DFT results

When a free-standing 1.11 nm thick (100) film of cubic W (space group Im-3m) (d = 7 ML, current parallel to [011], T = 300 K) is calculated with DFT (r2SCAN) (remark: not checked against measurements; the relaxation wasn't fully converged; magnetic here, unlike the bulk, perhaps spuriously; functionals differ widely on its moments), the ballistic conductance divided by width (G_b/W) is 13.0 G₀/nm, the ballistic conductance per unit cross-sectional area is 0.908 ×10¹⁵ S/m², the specific ballistic conductance (G/A) divided by its bulk value is 1.15, the fraction of bulk conductivity at the same constant scattering time is 0.595 and the relative contribution of the majority spin channel to the total ballistic conductance is 55 %.

When a free-standing 0.66 nm thick (111) film of cubic Rh (space group Fm-3m) (slab of 3 atomic layers, ordered Cl adlayer (8 atoms/nm²) on the top surface, 300 K, transport along [1-21]) is calculated with PBEsol on rescaled r²SCAN geometries (remark: not checked against measurements; the adsorbed atoms are so close that they probably repel and overlap), the ballistic conductance divided by width (G_b/W) is 14.0 G₀/nm, the ballistic conductance per unit cross-sectional area is 1.65 ×10¹⁵ S/m², the specific ballistic conductance (G/A) divided by its bulk value is 0.713, the fraction of bulk conductivity at the same constant scattering time is 0.476 and the fraction of the adsorbate-free film's ballistic conductance along the same lattice direction is 0.803.

When a free-standing 0.7 nm thick (110) film of TiAl (space group P4/mmm) (indices of the four-atom cell, 5 atomic layers, both faces Al-terminated, 300 K, current along [1-10]) is calculated with PBEsol on rescaled r²SCAN geometries (remark: not checked against measurements; functionals differ widely on its moments), the ballistic Landauer conductance per unit width at μ − E_F = -0.2 eV is 6.79 G₀/nm, the ballistic Landauer conductance per unit width at μ − E_F = -0.1 eV is 7.25 G₀/nm, the ballistic Landauer conductance per unit width at μ − E_F = +0.1 eV is 9.40 G₀/nm and the ballistic Landauer conductance per unit width at μ − E_F = +0.2 eV is 10.0 G₀/nm.

We ran RPBE on rescaled r²SCAN geometries on a free-standing 1.89 nm thick (111) film of cubic Al3Sc (space group Pm-3m) (slab of 8 atomic layers, ordered H adlayer (3.5 atoms/nm²) on the top surface, 300 K, transport along [10-1]) (remark: not checked against measurements) and found that its ballistic conductance divided by width (G_b/W) is 8.06 G₀/nm, its ballistic conductance per unit cross-sectional area is 0.327 ×10¹⁵ S/m², its specific ballistic conductance (G/A) divided by its bulk value is 0.582, its fraction of bulk conductivity at the same constant scattering time is 0.342 and its fraction of the adsorbate-free film's ballistic conductance along the same lattice direction is 0.862.

We ran r²SCAN on rescaled PBEsol geometries on a free-standing 2.97 nm thick (0001) film of hexagonal Co (space group P6_3/mmc) (d = 15 ML, current parallel to [1-100], T = 300 K) (remark: not checked against measurements) and found that its ballistic conductance divided by width (G_b/W) is 38.8 G₀/nm, its ballistic conductance per unit cross-sectional area is 1.00 ×10¹⁵ S/m², its specific ballistic conductance (G/A) divided by its bulk value is 0.974, its fraction of bulk conductivity at the same constant scattering time is 1.03 and its relative contribution of the majority spin channel to the total ballistic conductance is 51 %.

We ran RPBE on rescaled r²SCAN geometries on a free-standing 0.78 nm thick (111) film of cubic AlRu (space group Pm-3m) (9 atomic layers, Al-terminated on both sides, ordered F adlayer of 6.5 atoms/nm² on the top surface, T = 300 K, transport along [10-1]) (remark: not checked against measurements) and found that its ballistic Landauer conductance per unit width at μ − E_F = -0.2 eV is 6.84 G₀/nm, its ballistic Landauer conductance per unit width at μ − E_F = -0.1 eV is 5.75 G₀/nm, its ballistic Landauer conductance per unit width at μ − E_F = +0.1 eV is 5.70 G₀/nm and its ballistic Landauer conductance per unit width at μ − E_F = +0.2 eV is 5.69 G₀/nm.

We ran RPBE on rescaled r²SCAN geometries on a free-standing 1.31 nm thick (100) film of cubic CoSi (space group P2_13) (24 atomic layers, both surfaces Co/Si-terminated and cut 0.87 Å above the next Co/Si plane, T = 300 K, transport along the higher-conductivity in-plane <100> direction) (remark: not checked against measurements; functionals differ widely on its moments) and found that its ballistic Landauer conductance per unit width at μ − E_F = -0.2 eV is 4.56 G₀/nm, its ballistic Landauer conductance per unit width at μ − E_F = -0.1 eV is 4.44 G₀/nm, its ballistic Landauer conductance per unit width at μ − E_F = +0.1 eV is 4.58 G₀/nm and its ballistic Landauer conductance per unit width at μ − E_F = +0.2 eV is 4.13 G₀/nm.

We ran PBEsol on rescaled r²SCAN geometries on a free-standing 3.14 nm thick (100) film of IrAl (space group Pm-3m) (21 atomic layers, both faces Al-terminated, 300 K, current along [011]) (remark: not checked against measurements) and found that its ballistic Landauer conductance per unit width at μ − E_F = -0.2 eV is 12.6 G₀/nm, its ballistic Landauer conductance per unit width at μ − E_F = -0.1 eV is 13.8 G₀/nm, its ballistic Landauer conductance per unit width at μ − E_F = +0.1 eV is 17.2 G₀/nm and its ballistic Landauer conductance per unit width at μ − E_F = +0.2 eV is 20.9 G₀/nm.

We ran RPBE on rescaled r²SCAN geometries on a free-standing 0.7 nm thick (10-10) film of hexagonal Ru (space group P6_3/mmc) (6 atomic layers thick, both surfaces Ru-terminated and cut 0.78 Å above the subsurface layer, ordered Cl overlayer of 8.7 atoms nm⁻² on top, T = 300 K, current in the [1-210] direction) (remark: not checked against measurements; functionals differ widely on its moments; the adsorbed atoms are so close that they probably repel and overlap) and found that its ballistic conductance divided by width (G_b/W) is 12.6 G₀/nm, its ballistic conductance per unit cross-sectional area is 1.37 ×10¹⁵ S/m², its specific ballistic conductance (G/A) divided by its bulk value is 0.954, its fraction of bulk conductivity at the same constant scattering time is 0.573, its relative contribution of the majority spin channel to the total ballistic conductance is 50 % and its fraction of the adsorbate-free film's ballistic conductance along the same lattice direction is 0.786.

When a free-standing 3.1 nm thick (111) film of cubic Cu (space group Fm-3m) (slab of 15 atomic layers, ordered N adlayer (9 atoms/nm²) on the top surface, 300 K, transport along [1-21]) is calculated with RPBE on rescaled r²SCAN geometries (remark: not checked against measurements), the ballistic conductance divided by width (G_b/W) is 36.0 G₀/nm, the ballistic conductance per unit cross-sectional area is 0.877 ×10¹⁵ S/m², the specific ballistic conductance (G/A) divided by its bulk value is 0.817, the fraction of bulk conductivity at the same constant scattering time is 0.615 and the fraction of the adsorbate-free film's ballistic conductance along the same lattice direction is 0.850.

When a free-standing 1.17 nm thick (001) film of tetragonal Si2W (space group I4/mmm) ([110] transport at 300 K, 9 atomic layers, two Si-terminated surfaces with an as-cut outer Si–W interlayer distance of 1.29 Å) is calculated with PBEsol on rescaled r²SCAN geometries (remark: not checked against measurements), the ballistic conductance divided by width (G_b/W) is 6.25 G₀/nm, the ballistic conductance per unit cross-sectional area is 0.414 ×10¹⁵ S/m², the specific ballistic conductance (G/A) divided by its bulk value is 3.01 and the fraction of bulk conductivity at the same constant scattering time is 1.80.

When a free-standing 0.9 nm thick (010) film of PtSi (space group Pnma) (5 atomic layers, 300 K, current along [100]) is calculated with PBEsol + non-self-consistent spin-orbit coupling on rescaled r²SCAN geometries (remark: not checked against measurements), the ballistic Landauer conductance per unit width at μ − E_F = -0.2 eV is 4.78 G₀/nm, the ballistic Landauer conductance per unit width at μ − E_F = -0.1 eV is 4.87 G₀/nm, the ballistic Landauer conductance per unit width at μ − E_F = +0.1 eV is 4.51 G₀/nm and the ballistic Landauer conductance per unit width at μ − E_F = +0.2 eV is 4.54 G₀/nm.

When a free-standing 1.4 nm thick (110) film of CoAl (space group Pm-3m) (7 atomic layers, 300 K, current along [1-10]) is calculated with r²SCAN on rescaled PBEsol geometries (remark: not checked against measurements), the ballistic Landauer conductance per unit width at μ − E_F = -0.2 eV is 8.21 G₀/nm, the ballistic Landauer conductance per unit width at μ − E_F = -0.1 eV is 7.84 G₀/nm, the ballistic Landauer conductance per unit width at μ − E_F = +0.1 eV is 6.27 G₀/nm and the ballistic Landauer conductance per unit width at μ − E_F = +0.2 eV is 7.40 G₀/nm.

We ran PBEsol on rescaled r²SCAN geometries on a free-standing 0.43 nm thick (0001) film of hexagonal CW (space group P-6m2) (conduction along [1-100] at 300 K, 3 layers of atoms, each face ending in tungsten) (remark: not checked against measurements; very sensitive to the Fermi level) and found that its ballistic conductance divided by width (G_b/W) is 3.54 G₀/nm, its ballistic conductance per unit cross-sectional area is 0.646 ×10¹⁵ S/m², its specific ballistic conductance (G/A) divided by its bulk value is 2.13 and its fraction of bulk conductivity at the same constant scattering time is 2.35.

We ran RPBE on rescaled r²SCAN geometries on a free-standing 0.62 nm thick (100) film of cubic Au (space group Fm-3m) (d = 3 ML, current parallel to [001], T = 300 K) (remark: not checked against measurements) and found that its ballistic Landauer conductance per unit width at μ − E_F = -0.2 eV is 7.25 G₀/nm, its ballistic Landauer conductance per unit width at μ − E_F = -0.1 eV is 7.45 G₀/nm, its ballistic Landauer conductance per unit width at μ − E_F = +0.1 eV is 7.65 G₀/nm and its ballistic Landauer conductance per unit width at μ − E_F = +0.2 eV is 7.92 G₀/nm.

We ran DFT (r2SCAN) on a free-standing 0.55 nm thick (100) film of orthorhombic IrSi (space group Pnma) ([010] transport at 300 K, 6 atomic layers, two Si-terminated surfaces with an as-cut outer Si–Ir interlayer distance of 1.00 Å) (remark: not checked against measurements) and found that its ballistic conductance divided by width (G_b/W) is 3.50 G₀/nm, its ballistic conductance per unit cross-sectional area is 0.488 ×10¹⁵ S/m², its specific ballistic conductance (G/A) divided by its bulk value is 0.717 and its fraction of bulk conductivity at the same constant scattering time is 0.425.

When a free-standing 1.75 nm thick (0001) film of MoP (space group P-6m2) (11 atomic layers, both faces Mo-terminated, 300 K, current along [1-100]) is calculated with PBEsol on rescaled r²SCAN geometries (remark: not checked against measurements), the ballistic Landauer conductance per unit width at μ − E_F = -0.2 eV is 15.5 G₀/nm, the ballistic Landauer conductance per unit width at μ − E_F = -0.1 eV is 14.4 G₀/nm, the ballistic Landauer conductance per unit width at μ − E_F = +0.1 eV is 13.0 G₀/nm and the ballistic Landauer conductance per unit width at μ − E_F = +0.2 eV is 13.2 G₀/nm.

When a free-standing 0.51 nm thick (111) film of cubic CoSi2 (space group Fm-3m) (5-layer slab, Si-terminated on both sides, outermost Si–Si interlayer spacing 1.53 Å before relaxation, transport along [10-1] at 300 K) is calculated with DFT (r2SCAN) (remark: not checked against measurements), the ballistic Landauer conductance per unit width at μ − E_F = -0.2 eV is 6.20 G₀/nm, the ballistic Landauer conductance per unit width at μ − E_F = -0.1 eV is 6.04 G₀/nm, the ballistic Landauer conductance per unit width at μ − E_F = +0.1 eV is 5.35 G₀/nm and the ballistic Landauer conductance per unit width at μ − E_F = +0.2 eV is 5.55 G₀/nm.

When a free-standing 2.9 nm thick (110) film of cubic Mo (space group Im-3m) (slab of 13 atomic layers, ordered N adlayer (7.1 atoms/nm²) on the top surface, 300 K, transport along [001]) is calculated with RPBE on rescaled r²SCAN geometries (remark: not checked against measurements), the ballistic Landauer conductance per unit width at μ − E_F = -0.2 eV is 35.5 G₀/nm, the ballistic Landauer conductance per unit width at μ − E_F = -0.1 eV is 35.1 G₀/nm, the ballistic Landauer conductance per unit width at μ − E_F = +0.1 eV is 33.6 G₀/nm and the ballistic Landauer conductance per unit width at μ − E_F = +0.2 eV is 37.9 G₀/nm.

We ran DFT (r2SCAN) on a free-standing 1.15 nm thick (111) film of cubic Al (space group Fm-3m) (d = 5 ML, current parallel to [10-1], T = 300 K) (remark: not checked against measurements) and found that its ballistic Landauer conductance per unit width at μ − E_F = -0.2 eV is 20.5 G₀/nm, its ballistic Landauer conductance per unit width at μ − E_F = -0.1 eV is 21.0 G₀/nm, its ballistic Landauer conductance per unit width at μ − E_F = +0.1 eV is 20.9 G₀/nm and its ballistic Landauer conductance per unit width at μ − E_F = +0.2 eV is 20.9 G₀/nm.

When a free-standing 1.88 nm thick (0001) film of hexagonal NTa (space group P-6m2) (conduction along [1-100] at 300 K, 13 layers of atoms, each face ending in tantalum) is calculated with RPBE on rescaled r²SCAN geometries (remark: not checked against measurements; functionals differ widely on its moments), the ballistic Landauer conductance per unit width at μ − E_F = -0.2 eV is 11.4 G₀/nm, the ballistic Landauer conductance per unit width at μ − E_F = -0.1 eV is 10.6 G₀/nm, the ballistic Landauer conductance per unit width at μ − E_F = +0.1 eV is 7.26 G₀/nm and the ballistic Landauer conductance per unit width at μ − E_F = +0.2 eV is 5.67 G₀/nm.

We ran RPBE on rescaled r²SCAN geometries on a free-standing 1.49 nm thick (001) film of orthorhombic Si2Ti (space group Fddd) ([100] transport at 300 K, thickness of 7 atomic layers, lattice parameters ordered a < b < c) (remark: not checked against measurements) and found that its ballistic conductance divided by width (G_b/W) is 9.07 G₀/nm, its ballistic conductance per unit cross-sectional area is 0.466 ×10¹⁵ S/m², its specific ballistic conductance (G/A) divided by its bulk value is 0.705 and its fraction of bulk conductivity at the same constant scattering time is 0.485.

We ran PBEsol on rescaled r²SCAN geometries on a free-standing 0.22 nm thick (0001) film of hexagonal Os (space group P6_3/mmc) (1 monolayer, 300 K, transport along [11-20]) (remark: not checked against measurements; the relaxation wasn't fully converged; functionals differ widely on its moments) and found that its ballistic Landauer conductance per unit width at μ − E_F = -0.2 eV is 10.8 G₀/nm, its ballistic Landauer conductance per unit width at μ − E_F = -0.1 eV is 10.9 G₀/nm, its ballistic Landauer conductance per unit width at μ − E_F = +0.1 eV is 11.3 G₀/nm and its ballistic Landauer conductance per unit width at μ − E_F = +0.2 eV is 11.3 G₀/nm.

When a free-standing 0.57 nm thick (001) film of tetragonal PTa (space group I4_1md) (4 atomic layers thick, inequivalent surfaces, Ta termination on top, T = 300 K, current ∥ the more conductive in-plane ⟨100⟩ axis) is calculated with PBEsol on rescaled r²SCAN geometries (remark: not checked against measurements; functionals differ widely on its moments), the ballistic Landauer conductance per unit width at μ − E_F = -0.2 eV is 6.51 G₀/nm, the ballistic Landauer conductance per unit width at μ − E_F = -0.1 eV is 6.34 G₀/nm, the ballistic Landauer conductance per unit width at μ − E_F = +0.1 eV is 4.98 G₀/nm and the ballistic Landauer conductance per unit width at μ − E_F = +0.2 eV is 5.32 G₀/nm.